Computed values

| compound | symmetry | theory | onset of direct absorption at 10 per μm [eV] | direct absorption at 589 nm [per μm] | efficiency of an ideal solar cell 0.5 μm thick by direct absorption [%] |
|---|---|---|---|---|---|
| cubic Cs4CaU3O12 | Im-3m | r²SCAN shifted to the HSE06 gap + spin-orbit coupling | 3.90 | 0.00 | 2.0 |
| cubic La3Bi5O12 | I-43m | r²SCAN shifted to the HSE06 gap | 4.12 | 0.00 | 0.1 |